ωB97M-V//ωB97X-D3(BJ) predicts that the gas-phase dissociation GaMe2(NHtBu)⁺ → GaMe2⁺ + NHtBu (remark: not checked against measurements) has an energy change on dissociation at 0 K of 1.92 eV.

ωB97M-V//ωB97X-D3(BJ) gives the gas-phase dissociation MoBr2(CO)3⁻ → MoBr(CO)3 + Br⁻ (remark: not checked against measurements) an energy change on dissociation at 0 K of 2.46 eV.

ωB97M-V//ωB97X-D3(BJ) predicts that FeOCl⁺ → FeO⁺ + Cl (gas phase) (remark: not checked against measurements; the double hybrid and the other functionals disagree) has an energy change on dissociation at 0 K of 2.11 eV.

ωB97M-V//ωB97X-D3(BJ) predicts that RuH(PF3)3⁺ → Ru(PF3)3⁺ + H (gas phase) (remark: not checked against measurements) has an energy change on dissociation at 0 K of 2.88 eV.

ωB97M-V//ωB97X-D3(BJ) gives AsH3⁺ → AsH2⁺ + H (gas phase) (remark: not checked against measurements) an energy change on dissociation at 0 K of 2.69 eV.

ωB97M-V//ωB97X-D3(BJ) predicts that the gas-phase dissociation GaHMe⁺ → GaMe + H⁺ (remark: not checked against measurements) has an energy change on dissociation at 0 K of 8.62 eV.

ωB97M-V//ωB97X-D3(BJ) predicts that the gas-phase dissociation GaMe3(AsH3)⁻ → GaMe2(AsH3) + CH3⁻ (remark: not checked against measurements; the ion is at best metastable; a dipole-bound anion wouldn't show in this basis) has an energy change on dissociation at 0 K of 3.15 eV.

ωB97M-V//ωB97X-D3(BJ) predicts that MoClBr4⁺ → MoBr4⁺ + Cl (gas phase) (remark: not checked against measurements; unsure, as CCSD(T) disagrees; a ground state's spin is unsure) has an energy change on dissociation at 0 K of 1.14 eV.